Within r2SCAN, tetragonal ZrNiIrZn in I-4m2 is found to have a states at the Fermi level of 0.32 per eV per atom. Within r2SCAN, hexagonal Ca3RhN3 in P63/m is found to have an interband ε2 (0.5 eV) of 1.9, an interband ε2 (0.75 eV) of 1.5, an interband ε2 (1 eV) of 6.3, an interband ε2 (1.25 eV) of 7.9, an interband ε2 (1.5 eV) of 3.8 and an interband ε2 (2 eV) of 1.7. Within r2SCAN, tetragonal SrCuGa6 in P4/mmm is found to have a volume of 18.9 Å³ per atom. Within r2SCAN+U, rhombohedral BiMgCo3O8 in R-3m is found to have a field gradient Vzz (Bi) of -36.9 ×10²¹ V/m², a field gradient's asymmetry (Bi) of 0.00, a quadrupole coupling size (Bi) of 376 MHz, a highest NQR line (Bi) of 62.7 MHz, a field gradient Vzz (Mg) of 0.077 ×10²¹ V/m² and a field gradient's asymmetry (Mg) of 0.00.